First-principles data

- gaseous GeH3(NHtBu), name: (tert-butylamino)germane: ωB97X-D3(BJ) Hirshfeld charge on the Ge atom 0.32 e, least positive Hirshfeld charge on one lone H on the central Ge -0.08 e, most positive Hirshfeld charge on one lone H on the central Ge -0.07 e, Hirshfeld charge on the tert-butylamido ligand -0.11 e
- gaseous GeCl4(NMe3)⁺, doublet, in loosely held pieces, cation of: tetrachloro(trimethylamine)germanium: ωB97X-D3(BJ) Hirshfeld charge on the Ge atom 0.43 e, least positive Hirshfeld charge on one Cl atom -0.09 e, most positive Hirshfeld charge on one Cl atom -0.04 e, Hirshfeld spin population on the Ge atom 0.00, Hirshfeld spin population on each Cl atom 0.00
- gaseous GeMe2(iPr)⁺, singlet, cation of: isopropyldimethylgermanium: ωB97X-D3(BJ) Hirshfeld charge on the Ge atom 0.70 e, Hirshfeld charge on each methyl ligand 0.08 e, Hirshfeld charge on the isopropyl ligand 0.15 e
- gaseous GeHCl⁻, doublet, anion of: chlorogermylene: ωB97X-D3(BJ) Hirshfeld charge on the Ge atom -0.40 e, Hirshfeld charge on the H atom -0.17 e, Hirshfeld charge on the Cl atom -0.43 e, Hirshfeld spin population on the Ge atom 0.90, Hirshfeld spin population on the H atom 0.04, Hirshfeld spin population on the Cl atom 0.07
- gaseous Ge(OEt)3⁺, singlet, cation of: triethoxogermanium: ωB97X-D3(BJ) Hirshfeld charge on the Ge atom 0.83 e, Hirshfeld charge on each ethoxo ligand 0.06 e
- gaseous GeI⁺, singlet, cation of: iodogermylidyne radical: ωB97X-D3(BJ) Hirshfeld charge on the Ge atom 0.73 e, Hirshfeld charge on the I atom 0.27 e
- gaseous Ge(CF3)⁻, triplet, anion of: (trifluoromethyl)germanium: ωB97X-D3(BJ) Hirshfeld charge on the Ge atom -0.54 e, Hirshfeld charge on the trifluoromethyl ligand -0.46 e, Hirshfeld spin population on the Ge atom 1.80, Hirshfeld spin population on the trifluoromethyl ligand 0.20
- gaseous Ge(SiH3)2⁻, doublet, anion of: bis(silyl)germanium: ωB97X-D3(BJ) Hirshfeld charge on the Ge atom -0.38 e, Hirshfeld charge on each silyl ligand -0.31 e, Hirshfeld spin population on the Ge atom 0.74, Hirshfeld spin population on each silyl ligand 0.13
- gaseous GeMeCl, name: chloro(methyl)germanium: ωB97X-D3(BJ) Hirshfeld charge on the Ge atom 0.32 e, Hirshfeld charge on the methyl ligand -0.11 e, Hirshfeld charge on the Cl atom -0.21 e
- gaseous GeHFCl⁺, singlet, cation of: chlorofluorogermyl radical: ωB97X-D3(BJ) Hirshfeld charge on the Ge atom 0.89 e, Hirshfeld charge on the H atom 0.10 e, Hirshfeld charge on the F atom -0.12 e, Hirshfeld charge on the Cl atom 0.13 e
- gaseous GeCl2(NEtMe)⁺, singlet, cation of: dichloro(ethylmethylamido)germanium: ωB97X-D3(BJ) (remark: the ion is at best metastable) Hirshfeld charge on the Ge atom 0.65 e, Hirshfeld charge on each Cl atom 0.05 e, Hirshfeld charge on the ethylmethylamido ligand 0.25 e
- gaseous GeH2Br⁻, singlet, anion of: bromogermyl radical: ωB97X-D3(BJ) Hirshfeld charge on the Ge atom -0.24 e, Hirshfeld charge on each H atom -0.16 e, Hirshfeld charge on the Br atom -0.44 e
- gaseous Ge(SiH3), name: (silyl)germanium: ωB97X-D3(BJ) Hirshfeld charge on the Ge atom 0.10 e, Hirshfeld charge on the silyl ligand -0.10 e, Hirshfeld spin population on the Ge atom 0.87, Hirshfeld spin population on the silyl ligand 0.12
- gaseous Ge(CH2SiMe3)Cl3⁻, doublet, anion of: trichloro(trimethylsilylmethyl)germane: ωB97X-D3(BJ) Hirshfeld charge on the Ge atom 0.24 e, Hirshfeld charge on the trimethylsilylmethyl ligand -0.27 e, least positive Hirshfeld charge on one Cl atom -0.35 e, most positive Hirshfeld charge on one Cl atom -0.28 e, Hirshfeld spin population on the Ge atom 0.47, Hirshfeld spin population on the trimethylsilylmethyl ligand 0.07
- gaseous GeH3(SiH3)⁻, doublet, anion of: (silyl)germane: ωB97X-D3(BJ) (remark: the ion is at best metastable) Hirshfeld charge on the Ge atom -0.09 e, least positive Hirshfeld charge on one lone H on the central Ge -0.15 e, most positive Hirshfeld charge on one lone H on the central Ge -0.13 e, Hirshfeld charge on the silyl ligand -0.50 e, Hirshfeld spin population on the Ge atom 0.33, lowest Hirshfeld spin population on one lone H on the central Ge 0.01
- gaseous GeH2(SiH3), name: dihydrido(silyl)germanium: ωB97X-D3(BJ) Hirshfeld charge on the Ge atom 0.11 e, Hirshfeld charge on each lone H on the central Ge -0.06 e, Hirshfeld charge on the silyl ligand 0.00 e, Hirshfeld spin population on the Ge atom 0.80, Hirshfeld spin population on each lone H on the central Ge 0.04, Hirshfeld spin population on the silyl ligand 0.13
- gaseous GeCl3(NSi2H6)⁻, doublet, anion of: trichloro(disilylamino)germane: ωB97X-D3(BJ) Hirshfeld charge on the Ge atom 0.30 e, least positive Hirshfeld charge on one Cl atom -0.29 e, most positive Hirshfeld charge on one Cl atom -0.25 e, Hirshfeld charge on the disilylamido ligand -0.45 e, Hirshfeld spin population on the Ge atom 0.45, lowest Hirshfeld spin population on one Cl atom 0.08
- gaseous GeH2I, name: iodogermyl radical: ωB97X-D3(BJ) Hirshfeld charge on the Ge atom 0.20 e, Hirshfeld charge on each H atom -0.04 e, Hirshfeld charge on the I atom -0.10 e, Hirshfeld spin population on the Ge atom 0.72, Hirshfeld spin population on each H atom 0.06, Hirshfeld spin population on the I atom 0.15
- gaseous GeCl3(dmae), name: trichloro(2-dimethylaminoethoxy)germane: ωB97X-D3(BJ) Hirshfeld charge on the Ge atom 0.45 e, least positive Hirshfeld charge on one Cl atom -0.21 e, most positive Hirshfeld charge on one Cl atom -0.15 e, Hirshfeld charge on the 2-dimethylaminoethoxo ligand 0.05 e
- gaseous GeMe3(OSiH3), name: trimethyl(siloxy)germane: ωB97X-D3(BJ) Hirshfeld charge on the Ge atom 0.49 e, Hirshfeld charge on each methyl ligand -0.07 e, Hirshfeld charge on the siloxo ligand -0.28 e
- gaseous GeHFCl, name: chlorofluorogermyl radical: ωB97X-D3(BJ) Hirshfeld charge on the Ge atom 0.41 e, Hirshfeld charge on the H atom -0.02 e, Hirshfeld charge on the F atom -0.24 e, Hirshfeld charge on the Cl atom -0.15 e, Hirshfeld spin population on the Ge atom 0.68, Hirshfeld spin population on the H atom 0.13
- gaseous GeH4, name: germane: ωB97X-D3(BJ) Hirshfeld charge on the Ge atom 0.23 e, Hirshfeld charge on each H atom -0.06 e
- gaseous Ge(CH2SiMe3)Cl3⁺, doublet, cation of: trichloro(trimethylsilylmethyl)germane: ωB97X-D3(BJ) Hirshfeld charge on the Ge atom 0.45 e, Hirshfeld charge on the trimethylsilylmethyl ligand 0.77 e, least positive Hirshfeld charge on one Cl atom -0.08 e, most positive Hirshfeld charge on one Cl atom -0.06 e, Hirshfeld spin population on the Ge atom 0.02, Hirshfeld spin population on the trimethylsilylmethyl ligand 0.97
- gaseous GeH(OMe)2⁺, singlet, cation of: hydridodimethoxogermanium: ωB97X-D3(BJ) Hirshfeld charge on the Ge atom 0.86 e, Hirshfeld charge on the lone H on the central Ge 0.07 e, Hirshfeld charge on each methoxo ligand 0.04 e